DFT results

r²SCAN+U run on Cs2TlFeO4 (space group #82) finished: calculated minimum direct band gap = 1.94 eV, calculated band-gap energy (incl. SOC) = 1.86 eV
HSE run on AgNiCl4 (space group P2/m) finished: calculated minimum direct band gap = 1.16 eV
HSE run on Ni3FeSe4 (space group #215) finished: calculated minimum direct band gap = 0.17 eV
r²SCAN run on CuZnPu2O8 (space group #65) finished: calculated minimum direct band gap = 0.39 eV, calculated band-gap energy (incl. SOC) = 0.26 eV
r²SCAN+rVV10 run on ordered Ca3SbAs0.5P0.5 (space group #14) finished: calculated minimum direct band gap = 1.44 eV, calculated band-gap energy (incl. SOC) = 1.37 eV
HSE run on MnAs2O7 (space group #4) finished: calculated minimum direct band gap = 3.26 eV
HSE run on Cs2Pu3O8(SeO3)2 (space group P-1) finished: calculated minimum direct band gap = 2.81 eV
r²SCAN run on TlNpVO6 (space group #5) finished: calculated minimum direct band gap = 1.24 eV, calculated band-gap energy (incl. SOC) = 0.95 eV